Simulation summary

LDA gives monoclinic CrBiMoSb₃ [Pm, No. 6] a magnetization M of 0.45 μB/atom.
PW91 predicts that tetragonal Mn₂FeCo [P4mm, No. 99] (+1.5% biaxial strain in the (110) plane) has a magnetization M of 1.70 μB/atom.
rVV10 predicts that VMoCl6 [P-31m] (-2% biaxial strain in the (10-10) plane) has a magnetization M of 0.45 μB/atom.
revPBE gives orthorhombic perovskite TiFeO₃ (remark: not the ground state) a magnetization M of 0.80 μB/atom.
PBE+D3(BJ) gives monoclinic VCl₂ [C2/m, No. 12] (+1.5% biaxial strain in the (001) plane) a magnetization M of 0.00 μB/atom.
RPBE gives trigonal MnFeTe₂ [P-3m1, No. 164] a magnetization M of 1.81 μB/atom.
optB86b-vdW gives tetragonal La₂NiO₄ [I4/mmm, No. 139] a magnetization M of 0.10 μB/atom.
GGA-PBE predicts that rhombohedral CuGaF₄ [R-3m, No. 166] has a magnetization M of 0.02 μB/atom.
AM05 gives Li2MnV3O8 [R3m] (at 2 GPa, started as R3m) a magnetization M of 0.56 μB/atom.
LAK predicts that tetragonal La₂ScTiO₆ [P4/mmm, No. 123] (remark: doubtful) has a magnetization M of 0.09 μB/atom.
LDA (VWN) gives rhombohedral Fe₂Co₂Ni [R3m, No. 160] a magnetization M of 1.59 μB/atom.
GGA-PBEsol predicts that hexagonal HfCo₃C₂ [P6/mmm, No. 191] (on the lattice of HfCo3B2) has a magnetization M of 0.00 μB/atom.
r²SCAN gives MgVOF3 [C2221] a magnetization M of 0.33 μB/atom.
rev-vdW-DF2+U predicts that hexagonal CsNiCl₃ [P6₃/mmc, No. 194] has a magnetization M of 0.40 μB/atom.
LDA predicts that rhombohedral MgFeO₃ [R-3, No. 148] (+2% uniaxial strain along [0001], other dimensions held) has a magnetization M of 0.40 μB/atom.
WC predicts that monoclinic TiV₃O₈ [Cm, No. 8] has a magnetization M of 0.25 μB/atom.